Simulation summary

Na3FeF6 [P21/c] by r2SCAN => cell length a 5.449 Å, unit cell dimension b 5.726 Å, lattice parameter c 9.539 Å
monoclinic Ge₂Sb₄Se₃Te₅ [Cm], Bi_Te center (site 5 of 5), 1 in 15 by r2SCAN+rVV10 => cell length a 7.181 Å, unit cell dimension b 4.162 Å, lattice parameter c 27.29 Å, doped-site bond distance d_avg, averaged over the 6 nearest neighbours 3.111 Å, relative change in volume per atom -0.424 %
monoclinic hafnium tritelluride [P2₁/m], vanadium atom occupying a Hf lattice site, 1 in 8 by r2SCAN+rVV10 => cell length a 5.886 Å, unit cell dimension b 3.877 Å, lattice parameter c 10.19 Å, doped-site bond distance d_avg, averaged over the 8 nearest neighbours 2.915 Å, relative change in volume per atom -0.704 %
tetragonal Ti₂Rh [I4/mmm], Na_Rh center, 1 in 9 by r2SCAN => cell length a 3.064 Å, lattice parameter c 9.883 Å, doped-site bond distance d_avg, averaged over the 8 nearest neighbours 2.731 Å, relative change in volume per atom 1.728 %
monoclinic Ti₅Nb₃C₂N₆ [Pm], Sb_Nb center (next to 1 C and 5 N), 1 in 6 by r2SCAN => cell length a 5.345 Å, unit cell dimension b 3.089 Å, lattice parameter c 10.18 Å, doped-site bond distance d_avg, averaged over the 6 nearest neighbours 2.236 Å, relative change in volume per atom 2.132 %
Cd3Zn4Te7 [P1] by r2SCAN => cell length a 4.441 Å, unit cell dimension b 7.706 Å, lattice parameter c 13.42 Å
orthorhombic HfFe₅B₂ [Immm] by PBEsol => cell length a 3.147 Å, unit cell dimension b 6.448 Å, lattice parameter c 8.319 Å
rhombohedral AgSn₂Sb [R-3m] by r2SCAN => cell length a 4.237 Å, lattice parameter c 20.25 Å, mass per unit volume 7.392 g/cc, average nearest-neighbour interatomic distance 2.934 Å, smallest interatomic separation 2.895 Å
tetragonal Au₂ZnAt₄ [P-42m], Pt_Au center, 1 in 8 by PBEsol => cell length a 6.408 Å, lattice parameter c 6.093 Å, doped-site bond distance d_avg, averaged over the 4 nearest neighbours 2.724 Å, relative change in volume per atom -1.212 %
orthorhombic In₂Al₂As₃Sb [Pmm2], P_As center (site 3 of 3), 1 in 12 by r2SCAN => cell length a 4.225 Å, unit cell dimension b 4.246 Å, lattice parameter c 11.99 Å, doped-site bond distance d_avg, averaged over the 4 nearest neighbours 2.504 Å, relative change in volume per atom -0.653 %
monoclinic WMo₃P₆As₂ [Cm], Sn_P center (site 2 of 6), 1 in 18 by r2SCAN => cell length a 11.43 Å, unit cell dimension b 3.206 Å, lattice parameter c 10.21 Å, doped-site bond distance d_avg, averaged over the 5 nearest neighbours 2.638 Å, relative change in volume per atom 1.804 %
In5Al3As8 [Cm] by r2SCAN => cell length a 27.53 Å, unit cell dimension b 4.199 Å, lattice parameter c 7.282 Å
rhombohedral NaBa₃BiO₆ [R-3c], N_O center, 1 in 24 by HSE06 => cell length a 10.40 Å, lattice parameter c 12.14 Å, average distance from the dopant atom to the nearest neighboring atom 2.171 Å, relative change in volume per atom 0.546 %
LiNbO3-type ZnSnO3 [R3c], Te substituting for Zn, 1 in 8 by r2SCAN => cell length a 5.379 Å, lattice parameter c 14.17 Å, doped-site bond distance d_avg, averaged over the 3 nearest neighbours 2.158 Å, relative change in volume per atom 4.709 %
tetragonal Sc₄AsSe₃ [I4/mmm], Si_As center, 1 in 4 by r2SCAN => cell length a 5.461 Å, lattice parameter c 11.01 Å, doped-site bond distance d_avg, averaged over the 6 nearest neighbours 2.648 Å, relative change in volume per atom 0.048 %
orthorhombic Cd₃HgS₃Te [Pmm2], Cl_S center (site 2 of 3), 8.33% Cl by r2SCAN => cell length a 4.354 Å, unit cell dimension b 4.336 Å, lattice parameter c 12.04 Å, doped-site bond distance d_avg, averaged over the 4 nearest neighbours 2.977 Å, relative change in volume per atom 2.463 %
monoclinic HgZn₃S₄ [Pm] by HSE06 => cell length a 6.428 Å, unit cell dimension b 3.904 Å, lattice parameter c 6.807 Å
rhombohedral Fe₄Co₃ [R-3m] by r2SCAN => cell length a 4.011 Å, lattice parameter c 17.22 Å, mass per unit volume 8.308 g/cc, average nearest-neighbour interatomic distance 2.438 Å, smallest interatomic separation 2.429 Å
tetragonal Ca₂Pt₃AgGe₄ [P-4m2] by r2SCAN => cell length a 4.338 Å, lattice parameter c 10.18 Å
monoclinic W₃Mo₈ [C2/m], Ta_Mo center (site 4 of 4), 1 in 24 by r2SCAN => cell length a 9.991 Å, unit cell dimension b 3.158 Å, lattice parameter c 11.40 Å, doped-site bond distance d_avg, averaged over the 8 nearest neighbours 2.756 Å, relative change in volume per atom 0.388 %
tetragonal SrCu₂AsSb [P4/nmm] by r2SCAN => cell length a 4.461 Å, lattice parameter c 10.32 Å
tetragonal CuZn₂AlS₄ [I-42m] by r2SCAN => cell length a 5.342 Å, lattice parameter c 10.63 Å
Au₃Ag₈, film with its surfaces parallel to the (100) planes, about 9 Å thick ({510} on the underlying cubic axes) by PBEsol => cell length a 4.061 Å, unit cell dimension b 10.33 Å, average nearest-neighbour interatomic distance 2.804 Å, thickness t measured between outermost atomic centres 8.115 Å
InAlN2 [R3m], C substituting for N (next to 1 Al and 3 In), 1 in 16 by r2SCAN => cell length a 3.299 Å, lattice parameter c 33.12 Å, doped-site bond distance d_avg, averaged over the 4 nearest neighbours 2.068 Å, relative change in volume per atom 0.582 %